First-principles data

formula & symmetry & case & method & remark & result \\
\hline
orthorhombic Sr2IrRhZn4 & Amm2 & +2.25% [001]/[100] shear strain & r2SCAN+SOC & - & density of states within about 0.2 eV of the Fermi level 0.498 states/eV per atom \\
MgZrHg & P4/nmm & - & DFT (PBEsol) & - & density of states within about 0.2 eV of the Fermi level 0.594 states/eV per atom; Young's modulus (Hill average) 102.5 GPa; elastic constant C11 138.7 GPa; elastic constant C12 42.90 GPa; elastic constant C13 73.24 GPa; elastic constant C33 111.0 GPa \\
Zr3TiC2In2 & P3m1 & - & DFT (PBEsol) & - & density of states within about 0.2 eV of the Fermi level 0.291 states/eV per atom; shear modulus (Hill average) 91.58 GPa; Young's modulus (Hill average) 222.3 GPa; elastic constant C11 270.7 GPa; elastic constant C12 66.51 GPa; elastic constant C13 64.20 GPa \\
rhombohedral IrPtNi2Al4 & R-3m & - & MS-PBEl & - & density of states within about 0.2 eV of the Fermi level 0.418 states/eV per atom \\
Zn2LaAuTe4 & P2/m & at 2 GPa & vdW-DF2 & - & density of states within about 0.2 eV of the Fermi level 0.227 states/eV per atom \\
rhombohedral Hf5ZrSe3 & R3 & - & hybrid DFT (HSE06) & - & density of states within about 0.2 eV of the Fermi level 0.247 states/eV per atom \\
LaNd2SnO & P4/mmm & -2% biaxial strain in the (001) plane & PBEsol+SOC & doubtful: the cells may be in different spin or electronic states, so their differences needn't come from the stated change & density of states within about 0.2 eV of the Fermi level 2.464 states/eV per atom; largest spin moment on one atom 3.209 μB; largest orbital moment on one atom, in size 1.930 μB \\
tetragonal Ta2Ir & I4/mmm & +2% [001] uniaxial strain, lateral dimensions fixed & MN12-L & - & density of states within about 0.2 eV of the Fermi level 0.922 states/eV per atom; mean Fermi velocity 3.917 10⁵ m/s \\